Compound	Case	Functional	Remark	Energy change on reactive adsorption of the gas-phase molecule (negative if exothermic) [eV]
Sn(NMe2)4 adsorbed on Ge(100)-(2×1), with one H on each dimer atom	coverage 0.78 per nm², reacted: SnC8H25N4 (with H from the surface, on Ge)	r2SCAN+rVV10	not checked against measurements; other products may be lower	-1.56
O2 on α-cristobalite SiO2(101) with 4.9 OCH3/nm²	coverage 0.61 per nm², reacted: O2H (with H from the surface, on C)	RPBE-D3//r2SCAN+rVV10	not checked against measurements; other products may be lower	-1.00
hexafluoroacetylacetone (enol) adsorbed on Si(100)-(2×1), with one NH2 and one H on each dimer, and every NH2 on the same side of the row	coverage 0.85 per nm², reacted: 1 of its O on 1 Si, 1 of its C on 1 Si, inserted into a surface bond, and in the surface 1 Si-Si bond opened	RPBE-D3//r2SCAN+rVV10	not checked against measurements; other products may be lower	-0.96
SiH2I2 adsorbed on fluorinated bixbyite In2O3(111) with 3.4 bridging F per nm²	coverage 0.56 per nm², reacted: split into SiH2I (on O) and I (on In), 1 I-Si bond opened	HSE06-D3//r2SCAN+rVV10	not checked against measurements; other products may be lower	-2.72
WCl5 adsorption on fluorinated β-Ga2O3(010) (2.9 F_t and 8.7 F_br per nm²)	coverage 0.73 per nm², reacted: split into WCl4 (on F and Ga) and Cl (on Ga), 1 W-Cl bond opened	RPBE-D3//r2SCAN+rVV10	not checked against measurements; the surface is metastable, as it has a lower form; other products may be lower	-1.80
Zr(NEtMe)4 adsorbed on hydroxylated rutile SnO2(110), with 4.7 terminal OH and 4.7 bridging OH per nm²	coverage 0.58 per nm², reacted: ZrC12H33N4 (with H from the surface, on O)	RPBE-D3//r2SCAN+rVV10	not checked against measurements; depends on the slab's thickness; other products may be lower	-2.05
O3 adsorbed on bare GaP(110)	coverage 0.80 per nm², reacted: split into O (on Ga and P), PO (with P from the surface, on Ga) and O (on Ga), 2 O-O bonds opened	rev-vdW-DF2//r2SCAN+rVV10	the same calculation in r2SCAN+rVV10 missed its lab check	-10.27
Si2H6 adsorption on clean Ia-3 Y2O3(111)	coverage 0.52 per nm², reacted: split into SiH3 (on Y) and SiH3 (on O), 1 Si-Si bond opened	rev-vdW-DF2//r2SCAN+rVV10	not checked against measurements; other products may be lower	-1.98